DFT results

With HSE06, we obtain for Sn2K2Ge2O7 (P-3m1) a calculated smallest direct gap of 4.06 eV, a calculated Eg (with SOC) of 3.30 eV and a calculated minimum vertical band gap in the presence of SOC of 4.06 eV.

Calculations on Ba5Mo2N7 (P-1) with HSE06 yield a calculated smallest direct gap of 1.68 eV and a calculated Eg (with SOC) of 1.68 eV.

With HSE06, we obtain for PbSmCuSe3 (Cmcm) (remark: 4f levels left out) a calculated smallest direct gap of 2.10 eV, a calculated Eg (with SOC) of 1.73 eV and a calculated minimum vertical band gap in the presence of SOC of 2.00 eV.

With HSE06, we obtain for BiSe2 (P1) a calculated smallest direct gap of 1.61 eV, a calculated Eg (with SOC) of 0.68 eV and a calculated minimum vertical band gap in the presence of SOC of 0.96 eV.